cubic Cu4TiMg (F-43m); PET-MAD-S 1.6 (machine-learned potential) (remark: without LO-TO splitting); highest-frequency Γ mode without LO–TO splitting 346 1/cm